Calculated properties

formula & space group & theory & net spin magnetization [T] \\
\hline
MgFe$_{4}$Al$_{8}$ & I4/mmm, No. 139 & r2SCAN+SOC & 0.47 \\
HfMnRuIr & F$\bar{4}$3m, No. 216 & r2SCAN+SOC & 0.80 \\